Nb₄MoGe₃ (I4/mcm) by DFT-HSE06 (remark: doubtful: it includes the strain energy of another functional's geometry) => energy of formation -0.5 eV/atom